DFT results

the gas-phase ion-pair formation e⁻ + HfCl3(NCO) → HfCl3⁺ + NCO⁻ + e⁻ was studied in B2GP-PLYP-D3(BJ)//ωB97X-D3(BJ) (remark: not checked against measurements), where its thermochemical threshold Eth(0 K) equals 9.78 eV.

Within PBE0-D3(BJ)//ωB97X-D3(BJ), the gas-phase dissociative electron attachment e⁻ + SiMe2(iPr) → SiMe(iPr)⁻ + CH3 (remark: not checked against measurements) is found to have a thermochemical threshold Eth(0 K) of 2.16 eV.

the gas-phase ion-pair formation e⁻ + SnH3(vinyl) → SnH3⁻ + C2H3⁺ + e⁻ was studied in CCSD(T)//ωB97X-D3(BJ) (remark: not checked against measurements), where its thermochemical threshold Eth(0 K) equals 9.98 eV.

the gas-phase reaction e + FeCl(CO) → Fe(CO) + Cl⁺ + 2e was studied in PBE0-D3(BJ)//ωB97X-D3(BJ) (remark: not checked against measurements; a ground state's spin is unsure), where its thermochemical threshold Eth(0 K) equals 17.80 eV.

the gas-phase ion-pair formation e⁻ + RuCpH → RuCp⁺ + H⁻ + e⁻ was studied in PBE0-D3(BJ)//ωB97X-D3(BJ) (remark: not checked against measurements), where its thermochemical threshold Eth(0 K) equals 8.23 eV.

the gas-phase dissociative ionization e⁻ + Ni(dmap) → Ni⁺ + dmap + 2 e⁻ (dmap: 1-dimethylamino-2-propoxo) was studied in PBE0-D3(BJ)//ωB97X-D3(BJ) (remark: not checked against measurements; the double hybrid and the other functionals disagree), where its thermochemical threshold Eth(0 K) equals 11.25 eV.

Within B2GP-PLYP-D3(BJ)//ωB97X-D3(BJ), the gas-phase dissociative ionization e⁻ + GaMe3(NCMe) → GaMe3⁺ + MeCN + 2 e⁻ (NCMe: acetonitrile) (remark: not checked against measurements) is found to have a thermochemical threshold Eth(0 K) of 9.00 eV.

Within PBE0-D3(BJ)//ωB97X-D3(BJ), the polar dissociation of an isolated ZrH2F molecule to ZrHF⁺ and H⁻ by electron impact (remark: not checked against measurements) is found to have a thermochemical threshold Eth(0 K) of 9.51 eV.

the gas-phase dissociative ionization e⁻ + Hdmap → CH3CH(CH2)OH⁺ (rearranged) + NMe2 + 2 e⁻ (parent molecule: 1-dimethylamino-2-propanol) was studied in r2SCAN-D4//ωB97X-D3(BJ), where its thermochemical threshold Eth(0 K) equals 8.83 eV.

the gas-phase dissociative electron attachment e⁻ + InCl(NH2)2 → In(NH2)2 + Cl⁻ was studied in B2GP-PLYP-D3(BJ)//ωB97X-D3(BJ) (remark: not checked against measurements), where its thermochemical threshold Eth(0 K) equals 0.49 eV.

Within CCSD(T)//ωB97X-D3(BJ), the polar dissociation of an isolated TeO2Br2 molecule to TeOBr2⁺ and O⁻ by electron impact (remark: not checked against measurements) is found to have a thermochemical threshold Eth(0 K) of 10.88 eV.

Within ωB97M-V//ωB97X-D3(BJ), the gas-phase dissociative ionization e⁻ + ZrEt4 → ZrEt3⁺ (rearranged) + C2H5 + 2 e⁻ (remark: not checked against measurements) is found to have a thermochemical threshold Eth(0 K) of 7.87 eV.

Within ωB97M-V//ωB97X-D3(BJ), the gas-phase dissociative electron attachment e⁻ + MoCp2H2 → MoCpH2⁻ + Cp (remark: not checked against measurements; the double hybrid and the other functionals disagree) is found to have a thermochemical threshold Eth(0 K) of 3.77 eV.

Within PBE0-D3(BJ)//ωB97X-D3(BJ), the dissociative attachment of a free electron to P(O)H2 (gas phase, products PH2⁻ and O) (remark: not checked against measurements) is found to have a thermochemical threshold Eth(0 K) of 3.45 eV.

the polar dissociation of an isolated WCl(OH) molecule to W(OH)⁺ and Cl⁻ by electron impact was studied in r2SCAN-D4//ωB97X-D3(BJ) (remark: not checked against measurements; a ground state's spin is unsure), where its thermochemical threshold Eth(0 K) equals 8.32 eV.

Within B2GP-PLYP-D3(BJ)//ωB97X-D3(BJ), SiCl2⁻ formation through loss of neutral NH2 in DEA to gaseous SiCl2(NH2) (remark: not checked against measurements) is found to have a thermochemical threshold Eth(0 K) of 1.60 eV.